ZnO(101̄0) (wurtzite, clean surface), Si atom (in Cl3Si; bonded to 3 Cl, and to Zn of the surface) of the adsorbed product of the step Si2Cl6 → SiCl3* + SiCl3* (SiCl3 = trichlorosilyl), coverage 0.75 per nm²
functional: r²SCAN+rVV10
remark: the product may have lower forms
shortest bond length Si-Cl: 2.06 Å
longest bond length Si-Cl: 2.17 Å
bond length Si-Zn (to the surface): 2.39 Å
height above the adsorbate-free surface's top heavy atom: 2.4 Å

bare W(110), Si atom (bonded to 2 Cl, and to 4 W of the surface) of intact adsorbed SiH2Cl2, coverage 0.88 per nm²
functional: r²SCAN+rVV10
remark: at best metastable, as a reacted form is lower
shortest bond length Si-Cl: 2.06 Å
longest bond length Si-Cl: 2.24 Å
shortest bond length Si-W (to the surface): 2.50 Å
longest bond length Si-W (to the surface): 3.06 Å
height above the adsorbate-free surface's top heavy atom: 2.0 Å